Calculated properties

formula; space group; system; theory; remark; DOS within ~0.2 eV of E_F [states/eV per atom]
Au2BaGa2; I4/mmm; (100) slab, film thickness 6.8 Å; DFT-PBEsol; -; 0.557
In8GaBi2; Immm; (001) surface, 8.1 Å film; DFT-PBEsol; -; 0.620
AlGe2La; Cmcm; (001) slab, film thickness 9.4 Å; DFT (LDA); doubtful; 0.299
Ir2Co2NiAl5; -; (110) film, about 8 Å thick ({101} on the underlying tetragonal axes), with Si for the outermost Al; DFT (r2SCAN); -; 0.463